At the DD-PBE0 on HSE06 geometries level, the point defect Si_i in 3C-CSi (space group F-43m) (3C polytype, charge +3, spin 1/2, about C3v symmetry, nucleus: Si with 4 C at 1.81 to 2.00 Å and 1 Si at 2.38 Å, 2.38 Å from the atom with the most spin, mean of 3 alike) (remark: the cell is far too small for this state; the isotropic part lacks core polarization) shows a ²⁹Si isotropic hyperfine coupling constant of -1.33 MHz and a ²⁹Si anisotropic HFCC A_aniso (A∥ = A_iso + 2A_aniso) of -0.42 MHz.